First-principles data

Compound	Symmetry	Case	Method	Remark	Result
cassiterite (SnO2)	-	H_i	HSE06 hybrid DFT	-	charge-state transition level (0/+1) referenced to the VBM 2.82 eV; donor ionization energy (0/+1) 0.03 eV
SrAs	P-62m	Se_As, Wyckoff position 4h (1/3, 2/3, 0.21)	HSE06 hybrid DFT	further charges may be stable	acceptor ionization energy (-1/0) 0.25 eV; charge-state transition level (-1/0) under the CBM 0.41 eV
alpha-quartz SiO2	P3_221	B_Si	r2SCAN meta-GGA	-	charge-state transition level (0/+1) referenced to the VBM -0.12 eV; acceptor ionization energy (-1/0) 1.17 eV
Ca4Nb2O9	P21/c	Nb on Ca's site, site 2d at 0.5 0 0.5	HSE06 hybrid DFT	-	charge-state transition level (+2/+3) referenced to the VBM 3.98 eV; charge-state transition level (+2/+3) under the CBM 0.97 eV; charge-state transition level (+1/+2) referenced to the VBM 4.42 eV; charge-state transition level (+1/+2) under the CBM 0.53 eV; charge-state transition level (0/+1) referenced to the VBM 4.45 eV; donor ionization energy (0/+1) 0.50 eV
perovskite YGaO3	-	Ga_Y	r2SCAN with HSE06 band edges	further charges may be stable	charge-state transition level (0/+1) referenced to the VBM 0.76 eV; donor ionization energy (0/+1) 5.06 eV; charge-state transition level (-2/0) referenced to the VBM 4.75 eV; charge-state transition level (-2/0) under the CBM 1.07 eV
FeAsS	P2_1/c	O_S	r2SCAN with HSE06 band edges	-	charge-state transition level (+1/+2) referenced to the VBM 0.44 eV; charge-state transition level (+1/+2) under the CBM 0.84 eV; charge-state transition level (0/+1) referenced to the VBM 0.50 eV; donor ionization energy (0/+1) 0.78 eV; acceptor ionization energy (-1/0) 0.95 eV; charge-state transition level (-1/0) under the CBM 0.33 eV
RbBaScSi3O9	P2_1/c	V_O, Wyckoff 4e, x = 0.1, y = 0.71, z = 0.0	DD-RSH-CAM	further charges may be stable	charge-state transition level (+1/+2) referenced to the VBM 4.81 eV; charge-state transition level (+1/+2) under the CBM 3.90 eV; charge-state transition level (0/+1) referenced to the VBM 5.11 eV; donor ionization energy (0/+1) 3.60 eV
β-TeO3	-	V_O	DD-RSH-CAM	-	charge-state transition level (+1/+2) referenced to the VBM 2.75 eV; charge-state transition level (+1/+2) under the CBM 1.32 eV; charge-state transition level (0/+1) referenced to the VBM 3.15 eV; donor ionization energy (0/+1) 0.91 eV; acceptor ionization energy (-1/0) 3.18 eV; charge-state transition level (-1/0) under the CBM 0.88 eV
Ta3N5	Cmcm	H_N, Wyck. 8f, x/a = 0, y/b = 0.05, z/c = 0.12	HSE06 hybrid DFT	further charges may be stable	charge-state transition level (+1/+2) referenced to the VBM 2.22 eV; charge-state transition level (+1/+2) under the CBM 0.01 eV; charge-state transition level (0/+1) referenced to the VBM 2.24 eV; donor ionization energy (0/+1) 0.00 eV
BaSr2AlO4F	I4/mcm	O vacancy	DD-RSH-CAM	further charges may be stable	charge-state transition level (+1/+2) referenced to the VBM 3.65 eV; charge-state transition level (+1/+2) under the CBM 4.21 eV; charge-state transition level (0/+1) referenced to the VBM 4.52 eV; donor ionization energy (0/+1) 3.34 eV; acceptor ionization energy (-1/0) 7.25 eV; charge-state transition level (-1/0) under the CBM 0.61 eV
polar orthorhombic ZrO2	-	Cu_i	r2SCAN with HSE06 band edges	further charges may be stable	charge-state transition level (+2/+3) referenced to the VBM 0.81 eV; charge-state transition level (+1/+2) referenced to the VBM 2.02 eV; charge-state transition level (+1/+2) under the CBM 3.47 eV; charge-state transition level (-1/+1) referenced to the VBM 4.40 eV; charge-state transition level (-1/+1) under the CBM 1.09 eV
AgInTeS	Cc	In_Ag	HSE06 hybrid DFT	further charges may be stable	charge-state transition level (0/+2) referenced to the VBM 1.02 eV; charge-state transition level (0/+2) under the CBM 0.13 eV